At the DFT-HSE06 level, hexagonal Na3Ca3AlSb4 (P6_3mc, no. 186) shows an ion-clamped dielectric constant of 7.78, a refractive index (RI) of 2.79, a n_max − n_min of 0.133, a reflectance in the transparent region below the gap of 0.223 and an electronic polarizability of 54.0 Å³ per formula unit.
At the DFT-HSE06 level, monoclinic FeTaO4 (C2/m, no. 12) shows an ion-clamped dielectric constant of 4.47, a refractive index (RI) of 2.11, a n_max − n_min of 0.088, a reflectance in the transparent region below the gap of 0.128 and an electronic polarizability of 9.82 Å³ per formula unit.
At the DFT-HSE06 level, BaYAgSeS2 (Cmcm) shows an ion-clamped dielectric constant of 5.77, a refractive index (RI) of 2.40, a n_max − n_min of 0.132, a reflectance in the transparent region below the gap of 0.170 and an electronic polarizability of 22.2 Å³ per formula unit.
According to DFT-HSE06, Ruddlesden–Popper NaNdTiO4 (P4/nmm, no. 129) has an ion-clamped dielectric constant of 3.91, a refractive index (RI) of 1.98, a n_max − n_min of 0.066, a reflectance in the transparent region below the gap of 0.108 and an electronic polarizability of 10.6 Å³ per formula unit.
At the DFT-HSE06 level, tetragonal Cu6TaNbS8 (P-4m2, no. 115) shows an ion-clamped dielectric constant of 5.35, a refractive index (RI) of 2.31, a n_max − n_min of 0.000, a reflectance in the transparent region below the gap of 0.157 and an electronic polarizability of 46.8 Å³ per formula unit.
According to DFT-r2SCAN, tetragonal CdZn4Se5 (I-4m2, no. 119) has an ion-clamped dielectric constant of 6.48, a phonon contribution to the static permittivity of 3.24, a refractive index (RI) of 2.55, a n_max − n_min of 0.013, a reflectance in the transparent region below the gap of 0.190 and an electronic polarizability of 36.8 Å³ per formula unit.
At the r²SCAN and r²SCAN+rVV10 level, triclinic Ag2AsPSe4 (P1, no. 1) shows an ion-clamped dielectric constant of 8.11, a phonon contribution to the static permittivity of 1.64, a refractive index (RI) of 2.85, a n_max − n_min of 0.419, a reflectance in the transparent region below the gap of 0.231 and an electronic polarizability of 34.4 Å³ per formula unit.
According to DFT-r2SCAN, monoclinic Mg2Ge2As3P (C2, no. 5) has an ion-clamped dielectric constant of 9.58, a phonon contribution to the static permittivity of 2.15, a refractive index (RI) of 3.09, a n_max − n_min of 0.137, a reflectance in the transparent region below the gap of 0.262 and an electronic polarizability of 33.9 Å³ per formula unit.
According to DFT-HSE06, monoclinic Y2SnF8 (C2/m, no. 12) has an ion-clamped dielectric constant of 2.81, a refractive index (RI) of 1.68, a n_max − n_min of 0.059, a reflectance in the transparent region below the gap of 0.064 and an electronic polarizability of 12.8 Å³ per formula unit.
At the r²SCAN and r²SCAN+rVV10 level, YBiSe3 (R3m) shows an ion-clamped dielectric constant of 9.58, a phonon contribution to the static permittivity of 17.9, a refractive index (RI) of 3.09, a n_max − n_min of 0.565, a reflectance in the transparent region below the gap of 0.262 and an electronic polarizability of 25.2 Å³ per formula unit.
According to DFT-r2SCAN, orthorhombic GaTaO4 (Pnc2, no. 30) has an ion-clamped dielectric constant of 4.70, a phonon contribution to the static permittivity of 18.1, a refractive index (RI) of 2.17, a n_max − n_min of 0.097, a reflectance in the transparent region below the gap of 0.136 and an electronic polarizability of 8.42 Å³ per formula unit.
At the DFT-r2SCAN level, orthorhombic LiZnPO4·H2O (Pna2_1, no. 33) shows an ion-clamped dielectric constant of 2.46, a phonon contribution to the static permittivity of 2.91, a refractive index (RI) of 1.57, a n_max − n_min of 0.028, a reflectance in the transparent region below the gap of 0.049 and an electronic polarizability of 8.33 Å³ per formula unit.
According to DFT-HSE06, SrCa3Hf4O12 (Pm) has an ion-clamped dielectric constant of 3.86, a refractive index (RI) of 1.97, a n_max − n_min of 0.013, a reflectance in the transparent region below the gap of 0.106 and an electronic polarizability of 30.2 Å³ per formula unit.
According to DFT-HSE06, cubic NbPtGa (F-43m, no. 216) has an ion-clamped dielectric constant of 20.4, a refractive index (RI) of 4.51, a n_max − n_min of 0.000, a reflectance in the transparent region below the gap of 0.406 and an electronic polarizability of 11.3 Å³ per formula unit.
According to DFT-HSE06, rhombohedral KCd(NO2)3 (R3, no. 146) has an ion-clamped dielectric constant of 2.56, a refractive index (RI) of 1.60, a n_max − n_min of 0.004, a reflectance in the transparent region below the gap of 0.053 and an electronic polarizability of 12.3 Å³ per formula unit.
According to DFT-HSE06, rutile-type PdF2 (P4_2/mnm, no. 136) has an ion-clamped dielectric constant of 3.30, a refractive index (RI) of 1.82, a n_max − n_min of 0.005, a reflectance in the transparent region below the gap of 0.084 and an electronic polarizability of 4.36 Å³ per formula unit.